Simulation summary

HSE predicts that Ba$_2$TlSbO$_6$ (P4/mmm, No. 123) (P4/mmm order with 33% unlike pairs) (remark: doubtful: it includes the strain energy of another functional's geometry) has a relative energy E$_{rel}$ (reference: Fm$\bar{3}$m ordering) of 72.87 meV/atom. r²SCAN predicts that ordered MnIn$_{0.2}$Al$_{0.8}$ (P4/mmm, No. 123) (remark: doubtful: it includes the strain energy of another functional's geometry) has an E$_f$ of -0.21 eV/atom.